DFT results

one-shot HSE06 on r²SCAN+rVV10 orbitals and geometries predicts that an M-phase (P21/c) ZrO2 (-111) film with 6 layers of metal ions and vacuum on both sides (clean film with 1 Ba on the Zr sublattice and 1 O vacancy per cell (A = 44 Å²), Ba in the cation layer nearest the vacuum) (remark: not checked against measurements) has a solution energy per Ba, taking up rock-salt BaO and giving off monoclinic ZrO2 of -1.161 eV per Ba.